Calculated properties

PBEsol predicts that adsorbed Cl* on the (111) facet of cubic Al (Fm-3m) (step-bound Cl* with 2 Al of the edge row in its first shell, 1 Cl* per 8.5 Å of close-packed B step (triangular microfacet), unreconstructed vicinal (332), 13.1 Å terraces) has a vertical distance above the unrelaxed step edge of 1.52 Å, a lateral offset from the unrelaxed step edge toward the lower terrace of 0.89 Å and a minimum Cl-Al distance of 2.41 Å. ωB97X-D3(BJ) gives the transition state of the gas-phase silylation Rh(hfac)(CO)2 + SiH2Cl2 → Rh(SiHCl2)(CO)2 + Hhfac (singlet path, step 2 of 2; Hhfac: hexafluoroacetylacetone (enol), hfac: hexafluoroacetylacetonate) a Rh-O internuclear distance for the bond broken in going from reactants to products of 2.02 Å, a Mayer bond order (MBO) of the Rh–O bond cleaved during the reaction of 0.43, a H-Si internuclear distance for the bond broken in going from reactants to products of 2.59 Å, a Mayer bond order (MBO) of the H–Si bond cleaved during the reaction of 0.04, a Rh-Si internuclear distance for the bond formed in going from reactants to products of 2.31 Å and a Mayer bond order of the Rh–Si bond formed in the reaction of 0.89. PBEsol on HSE06 geometries predicts that Os on Ti's site in tetragonal SrTiO3 (I4/mcm) (charge +1, spin 3/2, about C1 symmetry, nucleus: O with 2 Ti at 1.87 to 2.04 Å and 2 Sr at 2.69 to 2.70 Å, 4.3 Å from the atom with the most spin) (remark: some of the distortion may be the host's own) has an isotropic part of the ¹⁷O hyperfine tensor of -0.26 MHz, an electron–nuclear dipolar coupling constant T for ¹⁷O (A∥ = A_iso + 2T) of -0.66 MHz, an electric quadrupole interaction constant eQV_zz/h of O-17 of -0.44 MHz and a spin density integrated over the atom's Voronoi cell of 0.011 electrons. harmonic transition-state theory on rev-vdW-DF2 gives IrCl(CO)3* → IrCl(CO)2* + CO* on CH3/Ir(111) (CH3 precoverage = 5.8 nm⁻²) (1.03 nm² of surface per periodic cell) (remark: this method missed its lab check on clean surfaces' barriers; an adsorbed state may be short-lived; the saddle has no imaginary mode on a rigid slab; the layer rearranges into a higher form than its reference, and a lower one may exist; may be too fast, as any rise to the separated fragments isn't counted) a log10 of the rate constant of the forward reaction in s⁻¹ at 200 °C of 9.5, a log10 of the rate constant of the forward reaction in s⁻¹ at 300 °C of 10.1 and a log10 of the rate constant of the forward reaction in s⁻¹ at 400 °C of 10.5. ωB97M-V//ωB97X-D3(BJ) predicts that the bimolecular gas-phase addition step H2S + WOCl4 → W(OH)(SH)Cl4 has an Eckart-barrier tunneling enhancement factor at the highest saddle point at 100 °C of 3.4, an Eckart-barrier tunneling enhancement factor at the highest saddle point at 200 °C of 2.1, an Eckart-barrier tunneling enhancement factor at the highest saddle point at 300 °C of 1.6 and an Eckart-barrier tunneling enhancement factor at the highest saddle point at 400 °C of 1.4. r²SCAN+rVV10 predicts that antipolar Pbca-ZrO2 with 3.12% of the host cations replaced by magnesium and 3.12% by tungsten (unstressed, disorder represented by a single Zr30MgWO64 quasirandom cell) (remark: not checked against measurements) has a shortest pseudocubic lattice parameter of 5.023 Å, an intermediate axis length of the pseudocubic unit cell of 5.077 Å and a largest of the three pseudocubic cell lengths of 5.248 Å. rev-vdW-DF2 predicts that a substitutional Mn impurity at a lattice site 5.4 Å beneath the (100) surface of Cu (remark: this method missed its lab check on pure metals) has an E_f(Mn_Cu) referenced to a free Mn atom and solid Cu of -3.45 eV. PBEsol gives rock salt GaN with Be on 16.7% of the cation sites and Zr on 16.7% of the cation sites (stress-free, one quasi-random Ga32Be8Zr8N48 cell) (remark: not checked against measurements) an a of 4.318 Å. DD-PBE0 on HSE06 geometries gives an O-site vacancy paired with a La dopant on a Zr site in monoclinic ZrO2 (charge -2, spin 1/2, on the O site with 3 Zr at a mean 2.09 Å, about C1 symmetry, nucleus: Zr with 7 O at 2.06 to 2.26 Å, 3.55 Å from the atom with the most spin) (remark: hardly checked against measurements for such a metal; much of the isotropic part may be the PAW potential's error; the isotropic part is numerically unsure by about 3 MHz; the orbital term is left out, and may be large; the isotropic part lacks core polarization) a ⁹¹Zr Fermi contact term A_iso of -6.96 MHz. r2SCAN predicts that a Cl dopant on an O site paired with a Ca dopant on an Al site in α-Al2O3 (charge state 0) has a mean QTAIM charge q(O) of 2 atoms 2.2 Å from the centre of the defect of -1.62 e, a mean QTAIM charge q(O) of 2 atoms 2.3 Å from the centre of the defect of -1.63 e, a Bader atomic charge at a single Al site (distance to defect centre: 2.4 Å) of 2.49 e, a Bader atomic charge at a single Al site (distance to defect centre: 2.5 Å) of 2.50 e, a Bader atomic charge at a single O site (distance to defect centre: 2.7 Å) of -1.67 e and a Bader atomic charge at a single Al site (distance to defect centre: 3.1 Å) of 2.49 e. r2SCAN gives an O atom (bonded to 1 In, 1 Ga and 1 Zn; 3.29 Å from the defect) at an O vacancy (charge +2; the missing O was bonded to 1 Ga and 3 Zn; nearest metals Ga at 1.8 Å, Zn at 2.0 Å, Zn at 2.3 Å, Zn at 2.5 Å and Ga at 2.9 Å) in a-InGaZnO (In:Ga:Zn = 1:1:4) (remark: such values missed their lab check; a learned potential made the glass) a ¹⁷O QCC (C_Q) of 4.36 MHz and a quadrupolar asymmetry of 0.66. harmonic transition-state theory on rev-vdW-DF2 gives the reaction Rh(CH2CHCHCH2)(Cp)* → Rh(Cp)* + CH2CHCHCH2* on Rh(211) precovered with 7.9 O per nm² (1.78 nm² of surface per periodic cell) (remark: this method missed its lab check on clean surfaces' barriers; the surface itself rearranges; the layer rearranges into a higher form than its reference, and a lower one may exist; only an estimate, as no saddle converged; may be too fast, as any rise to the separated fragments isn't counted) a log10 of the rate constant of the forward reaction in s⁻¹ at 200 °C of 7.5, a log10 of the rate constant of the forward reaction in s⁻¹ at 300 °C of 8.5, a log10 of the rate constant of the forward reaction in s⁻¹ at 400 °C of 9.3 and a base-10 logarithm of the reaction probability per incident gas molecule at 300 °C, if not blocked by the layer of 0.0. HSE06 (partly with r²SCAN force constants) + T-matrix gives interstitial O in wurtzite AlN (P63mc) (neutral) (remark: not checked against measurements) a first (lowest) phonon-scattering resonance frequency, from phase shifts, whether sharp or broad of 5.0 THz. r²SCAN+rVV10//rev-vdW-DF2 gives H2O* dissociation to OH* + H* on Cl/Mo(321) with 7.2 Cl atoms/nm² (1.11 nm² of surface per periodic cell) (remark: the same calculation in rev-vdW-DF2 missed its lab check on clean surfaces' barriers) an ETS − EIS, with the adsorbed reactant as initial state of 0.34 eV, a reverse Ea relative to isolated adsorbed products of 1.77 eV and a ΔΔE_TS (covered − clean, each vs. gas phase) of 0.06 eV. rev-vdW-DF2 gives an ordered monolayer of the phosphonic acid C6H2F5O3P (R-PO(OH)2 → RPO3H* + H*, R = pentafluorophenyl, H* on a surface anion) on adsorbate-free wurtzite-structure ZnO(10-10) (packing density 2.39 molecules/nm², 2 per supercell) (remark: this kind of calculation missed its lab check; protons moved, so the layer isn't quite the equation's product) a SAM thickness (uncoated surface's top atom to molecules' top atom, H atoms excluded) of 6.9 Å. r²SCAN-D4/SMD//B3LYP-D4 gives the reaction S(O)2(OH)(OOH) + SiH2(OH)(GeH3) → H2SO4 + SiH2(OH)(OGeH3) in aqueous solution (solutes in molecular (undissociated) form, 1 M in pure water, implicit solvation only) (remark: checked against only a few measurements) a reaction Gibbs energy ΔrG at 25 °C of -465.8 kJ mol⁻¹. r²SCAN+rVV10 predicts that a loss peak (mostly the symmetric N-H stretch of NH2 bonded to two Hf) in the infrared difference spectrum (after less before, reacting groups only, field normal to the surface, 20 cm-1 line width) of the step N-H* + MoO2Cl2 → N-MoO2Cl* + HCl on m-HfO2(001), aminated, with bridging NH2 and bridging OH densities of 3.8 and 3.8 per nm² respectively (cell covering 1.1 square nanometres) (remark: such values missed their lab check in r2SCAN+rVV10; the product may have lower forms) has a harmonic frequency ω of 3474 cm⁻¹. LAK on r²SCAN geometries gives a hydroxyl's H at interstitial H (charge +1) in amorphous In-Ga-Zn oxide (In:Ga:Zn = 3:1:2) (remark: such values missed their lab check, which had only other elements; a learned potential made the glass; some sites aren't minima in HSE06; some sites include a lasting rearrangement of the glass) a ²H quadrupole coupling constant magnitude C_Q averaged over the 6 sites where the parent O is coordinated by 3 In of 0.249 MHz. PBEsol predicts that the band of the antisymmetric deformation of SiH3 bonded to Si (2 modes per cell) at the reacting site after the step Si2H6(g) → Si2H5* + H* (at two bonded surface atoms (bare Si and bare Ge)) on Si(110) with adsorbed H covering the rest of the surface (cell covering 1.3 square nanometres) (remark: not checked against measurements; the product may have lower forms; rough, from few k-points) has an absolute IR intensity A per cell (E ∥ surface, both directions summed) of 66 km/mol. r²SCAN+rVV10 predicts that a Cl atom (bonded to 3 La of the surface) of reacted Cl2 (split into 2 × Cl (on La)) on hydroxylated (0001) surface of hexagonal La2O3 with 10.0 OH groups per nm² (surface concentration Γ = 0.83 nm⁻²) (remark: one of several forms of this termination; the surface is metastable, as it has a lower form; other products may be lower) has a distance from Cl to the nearest surface La atom of 3.00 Å, a distance from Cl to the farthest surface La atom bonded to it of 3.14 Å and a vertical position with respect to the top non-H surface atom prior to adsorption of 0.4 Å. a mean-field microkinetic model on r²SCAN+rVV10//rev-vdW-DF2 (worse than guessing on published processes) predicts that thermal atomic layer deposition of Ru on Ru(10-15) from Ru(dmbd)(CO)3 and O3, with the metal precursor dosed first (doses: 10 Pa for 2 s then 100 Pa for 10 s, with 5 s purges, dmbd: 2,3-dimethylbutadiene) (remark: this model missed its lab check; every site acts as a step edge in the model; the precursor already loosens a ligand as it lands; the model has no sink for the precursor's carbon, so any that stays limits growth; saturation is unsure, as dense layers rebuild the surface; near this end, the cycles swing, perhaps falsely, and their mean is taken) has a lowest deposition temperature within the ALD window, scanned from 50 to 400 °C of 225 °C. r2SCAN predicts that an O vacancy near the HfO2/Ga-terminated GaAs(001) interface (0.4 Å into the amorphous HfO2 from interface 2, the lower cation-terminated (001) face of GaAs against HfO2, at a site bonded to 2 Ga + 1 Hf) (remark: one site in one model; a metastable level in HSE06; a lower structure may be missing; the same calculation in HSE06 missed its lab check) has a +2/+1 trap level above the GaAs valence band edge of 0.08 eV. r2SCAN gives an O atom (bonded to 4 In; 3.10 Å from the defect) at interstitial H (charge -1; as a hydroxyl; nearest metals In at 2.4 Å, In at 2.6 Å, In at 2.6 Å, In at 2.9 Å and In at 2.9 Å) in amorphous In2O3 (remark: not checked against measurements; a learned potential made the glass; it may ionize in a larger cell; metals trap two of the electrons, and in HSE06 such forms are almost never as stable as charge +1; includes a lasting rearrangement of the glass; without the cell's charged background, about 0.2 eV higher per unit of positive charge; with the core hole its sign may differ) an O 1s binding energy shift in the initial-state approximation, relative to the O mean in the pristine film of 0.00 eV and an initial-state O 1s core-level binding energy shift relative to the same atom in the defect-free structure of -0.12 eV. r2SCAN predicts that one additional Co atom in an amorphous SiOₓ network with x = 1.75 (total charge +3, EF halfway between the band edges, sample mean over cells with the metal at each cell's lowest-energy site) (remark: not checked against measurements; the glass is a bond-switching model; charge or spin leaves the guest in some cells) has a solution energy relative to bulk Co of 8.62 eV and a dissolution energy with respect to a free Co atom of 4.00 eV. PBE0-D3(BJ)//ωB97X-D3(BJ) gives the gas-phase dissociative electron attachment e⁻ + BMe2(tBu) → BMe2⁻ + tBu (remark: not checked against measurements) a thermodynamic threshold energy at 0 K of 3.85 eV. PBEsol gives the band of the bend of OH bonded to Si (the highest in wavenumber of 3 such; one mode per cell) at the reacting site after the step Hf-O-H* + ZnEt2 → Hf-O-ZnEt* + C2H6 (earlier: HfCl4 binds at O-H and loses Cl as HCl, then H2O replaces the grafted group's Cl with OH, releasing HCl (three times)) on hydroxylated α-cristobalite SiO2(101) (single silanols, 4.9 OH/nm²) (cell covering 1.6 square nanometres) (remark: not checked against measurements; another conformer than in r2SCAN+rVV10; the product may have lower forms) an absolute IR intensity A per cell (E-field perpendicular to the surface) of 73 km/mol. r²SCAN+rVV10 on rev-vdW-DF2 geometries predicts that an ordered monolayer of the phosphonic acid C10H6F17O3P (R-PO(OH)2 → RPO3* + H2, R = 1H,1H,2H,2H-perfluorodecyl) on bare Co(0001) surface (remark: this kind of calculation missed its lab check) has a grafting density giving the lowest per-molecule energy (of 2.72, 3.17 and 3.81) of 3.81 molecules/nm². HSE06 predicts that a N dopant on an As site paired with a Ga-on-As antisite in zinc blende GaAs (F-43m) (most stable geometry for each charge state) (remark: the spin is unsure) has a ΔEf (q = 0) at a hydrostatic volume change ΔV/V0 = -1.5% of -172 meV, a ΔEf (q = 0) at a hydrostatic volume change ΔV/V0 = +1.5% of 162 meV, a change in defect formation energy at -2% biaxial strain in the (001) plane, most favorable orientation, charge state 0 of -345 meV, a change in defect formation energy at +2% biaxial strain in the (001) plane, most favorable orientation, charge state 0 of 195 meV, a change in defect formation energy at -1% strain under uniaxial stress along [110] for charge state 0, most favorable orientation of -83 meV and a change in defect formation energy at +1% strain under uniaxial stress along [110] for charge state 0, most favorable orientation of 29 meV. rev-vdW-DF2 gives S in place of one Sc atom 4.8 Å below the Sc-terminated ScSi(010) surface (axes c < a < b, S relaxes off the site) a S height above the topmost atoms of the clean surface of -3.69 Å, an off-site relaxation distance of sulfur of 1.14 Å, a distance between S and the closest Si atom of 2.16 Å, a Bader net atomic charge Q(S) of -1.31 e and a maximum relaxation distance of any host atom of 0.55 Å. r2SCAN gives an O atom (of a hydroxyl; neighbours In at 2.14 Å (which has 6 O), In at 2.40 Å (5 O); H at 0.988 Å; 0.99 Å from the defect) at an O vacancy holding two H (charge +2; as one H on metal and a hydroxyl; the missing O was bonded to 2 In and 1 Ga; nearest metals Ga at 1.8 Å, In at 2.3 Å, In at 2.4 Å, Zn at 3.4 Å and Zn at 3.7 Å) in a-InGaZnO (In:Ga:Zn = 5:1:6) (remark: such values missed their lab check; a learned potential made the glass; the sign means little, as η is near 1) a ¹⁷O QCC (C_Q) of 5.03 MHz and a quadrupolar asymmetry of 0.82. r2SCAN predicts that an O atom (bonded to 3 In and 1 Ga at 1.96 to 2.25 Å) in a-InGaZnO (In:Ga:Zn = 3:2:1) (sample 4, generated by quenching, no defect introduced) (remark: such values missed their lab check; a learned potential made the glass) has a ¹⁷O QCC (C_Q) of 4.04 MHz and a quadrupolar asymmetry of 0.52. DD-RSH-CAM predicts that a Pt dopant on a W site in monoclinic WO3 (P2_1/c) (remark: a charge may not be stable) has an E_ZPL (electron capture, initial charge 0) of 1.99 eV, a reorganisation energy λ for electron capture by a centre of charge 0 of 1.51 eV, a ⟨ħω⟩ (e⁻ capture, initial q = 0) of 51 meV, a lower bound on the HR factor for electron capture at charge 0 of 29.6 and a classical ΔEb for nonradiative electron capture at charge 0 of 0.04 eV.